{"formula": "LiAgF4 (001) surface", "sg": "P21/c, #14", "case": "t_film = 4.0 Å", "xc": "GGA-PBEsol", "EA [eV]": 6.51}
{"formula": "vacancy-ordered double perovskite Cs2ZrI6 (111) surface", "case": "t_film = 6.7 Å", "xc": "TPSS", "EA [eV]": 3.67}
{"formula": "ε-MoO3", "case": "two-dimensional crystal, N = 2 layers", "xc": "rVV10", "EA [eV]": 6.76, "lab value": "MoO3 (Pnma): electron affinity 6.4 eV"}
{"formula": "ScInO3 (10-11) surface", "sg": "R-3, #148", "case": "t_film = 13.2 Å", "xc": "GGA-PBEsol", "EA [eV]": 3.67}
{"formula": "In2GaAlAs4 (010) surface", "sg": "Cm, #8", "case": "t_film = 6.3 Å", "xc": "LAK", "EA [eV]": 4.50}
{"formula": "ScAlN2", "sg": "P4/mmm", "case": "(110) surface, 4.3 Å film", "xc": "DFT-LDA", "EA [eV]": 2.59}
{"formula": "orthorhombic tridymite (SiO2)", "sg": "C2221", "case": "(110) surface, 13.2 Å film", "xc": "PBE+D3(BJ)", "EA [eV]": 4.88, "lab value": "SiO2 (phase not stated): electron affinity 0.9 eV"}
{"formula": "GaAlN2", "sg": "R3m", "case": "(11-20) surface, 4.7 Å film", "xc": "HSEsol", "EA [eV]": 3.58}